First-principles data

- Si-doped t-ZrO2 (P42/nmc, 6.25% Si on cation sites), lattice-matched to the polar phase's (111) plane under -3% biaxial strain, own minimum-energy orientation, cation disorder from a single Zr30Si2O64 SQS: r²SCAN+rVV10 (remark: the tetragonal cell is distorted, and is tetragonal only on average) mean Bader charge of Si 3.31 e, mean Bader charge of Zr 2.69 e, mean Bader charge of O -1.36 e